Computed values

| crystal | symmetry | method | harmonic mean of the directional hole effective masses [m_0] |
|---|---|---|---|
| Pb4CdTe5 (lead cadmium telluride) | C2/m, monoclinic | r²SCAN | 0.209 |